Computed values

Within r2SCAN+rVV10, Immm RbO(013) on Fd-3m Ge(100), fit 4 is found to have an interfacial work of separation of 0.489 J/m^2, a minimum interfacial distance of 3.56 Å and an interface dipole potential step ΔV of -3.80 eV.
Within r2SCAN+rVV10, F-43m LuNiSb(110) on R-3m KPrS2(10-14) is found to have an interfacial work of separation of 0.853 J/m^2, a minimum interfacial distance of 2.65 Å and an interface dipole potential step ΔV of 0.766 eV.
tetragonal TiH₂ (101)/cubic BAs (110) was studied in r2SCAN+rVV10, where its minimum interfacial distance equals 1.22 Å and its interface dipole potential step ΔV equals -0.638 eV.
the B1 LiF (100)/rhombohedral LiCoO₂ (0001) interface, lattice match 2 was studied in r2SCAN+rVV10 with HSE06 band edges, where its VBO (LiF relative to LiCoO₂) equals -3.65 eV and its CBO (LiF relative to LiCoO₂) equals 3.94 eV. In the lab, the interface of LiF with LiCoO2 shows a valence band offset of 4.5 eV (in size, film, LiF thermally evaporated on LiCoO2, XPS core levels).
the trigonal Ag₂F (011̄1)/orthorhombic Ba₂PdF₆ (100) contact was studied in r2SCAN+rVV10 with HSE06 band edges (remark: this method failed a lab check: a barrier's change between two metals on one substrate), where its electron Schottky barrier equals 1.78 eV and its hole Schottky barrier equals 2.25 eV.
Within DFT-r2SCAN, Be on CdTe(001) is found to have an interfacial energy γ of 1.52 J/m^2.
Tl (0001) on corundum-structured Al₂O₃ (0001) was studied in r2SCAN+rVV10 (remark: this method failed a lab check: a work of adhesion's change between two substrates), where its interfacial work of separation equals 0.620 J/m^2, its work of adhesion (lesser of the work of separation and twice the metal surface energy) equals 0.623 J/m^2 and its wetting angle θ equals 70.9 degrees.
orthorhombic CaBr₂ (010)/antifluorite K₂S (111) was studied in r2SCAN+rVV10, where its interfacial work of separation equals 0.133 J/m^2, its minimum interfacial distance equals 3.27 Å and its interface dipole potential step ΔV equals 0.356 eV.
the In₀.₁₈₇₅Al₀.₁₂₅Ga₀.₆₈₇₅As–In₀.₆₈₇₅Ga₀.₃₁₂₅As₀.₁₂₅P₀.₈₇₅ heterointerface, pseudomorphic on GaAs(001) was studied in HSE06+SOC, where its CBO (In₀.₆₈₇₅Ga₀.₃₁₂₅As₀.₁₂₅P₀.₈₇₅ relative to In₀.₁₈₇₅Al₀.₁₂₅Ga₀.₆₈₇₅As) equals -0.0230 eV, its VBO (In₀.₁₈₇₅Al₀.₁₂₅Ga₀.₆₈₇₅As relative to In₀.₆₈₇₅Ga₀.₃₁₂₅As₀.₁₂₅P₀.₈₇₅) equals 0.300 eV, its calculated band gap Eg of In₀.₁₈₇₅Al₀.₁₂₅Ga₀.₆₈₇₅As equals 1.23 eV and its calculated band gap Eg of In₀.₆₈₇₅Ga₀.₃₁₂₅As₀.₁₂₅P₀.₈₇₅ equals 1.51 eV.
a Nb₃W/amorphous SiO₂ gate stack was studied in DFT-r2SCAN (remark: a learned potential made the glass), where its effective work function (EWF) equals 3.92 eV, its Φm of the separated electrode equals 3.81 eV and its rigid work of separation equals 2.42 J/m^2.
R3m CsGeI3(11-20) on Pm-3m BaSnO3(100), fit 3 was studied in r2SCAN+rVV10 with HSE06 band edges, where its VBO (CsGeI₃ relative to BaSnO₃) equals 1.96 eV and its CBO (CsGeI₃ relative to BaSnO₃) equals 0.442 eV.
the Ge–MgS heterointerface, pseudomorphic on MgS₀.₆₈₇₅Se₀.₃₁₂₅(110) was studied in HSE06+SOC (remark: this method failed a lab check: barrier for electrons), where its CBO (MgS relative to Ge) equals 0.655 eV.